1. surface reaction CHCCCHCHO* + O* ⟶ CHCCCHCO* + OH* on the Ir(100) slab: r²SCAN+rVV10//rev-vdW-DF2 (remark: the same calculation in rev-vdW-DF2 missed its lab check) ΔE‡ from the separately adsorbed reactants 1.13 eV